Q: What does hybrid DFT (HSE06) give for AuSr2As (space group Fm-3m, No. 225)?
A: The calculated energy gap is 0.8 eV.

Task: estimate the hybrid DFT (HSE06) result for AlB2P2As (space group I-4m2, No. 119).
Answer: calculated energy gap 1.3 eV

Task: estimate the DFT (r2SCAN) result for Nb6RuAu (space group Pm-3).
Answer: calculated energy gap 0.0 eV

Task: estimate the PBEsol+DMFT result for ZnIr2Mo (space group Cmmm, No. 65).
Answer: calculated energy gap 0.0 eV